bare Cu2O(111), recoil ejection of Cu from the surface, kick along the outward normal to the Cu atom, which has 1 Cu-O bond to the surface and lies 1.23 Å below the highest atom, 1.24 nm² cell at 0 K, one trajectory after a recoil of 4.418 eV / r2SCAN molecular dynamics (remark: may be off, as the trajectory didn't conserve energy well) / magnetic moment from the spin density inside the Cu's atomic spheres at a simulation time of 138.57 fs: 0.22 Bohr magnetons / magnetic moment from the spin density inside the Cu's atomic spheres at a simulation time of 174.57 fs: 0.27 Bohr magnetons / magnetic moment from the spin density inside the Cu's atomic spheres at a simulation time of 219.57 fs: 0.33 Bohr magnetons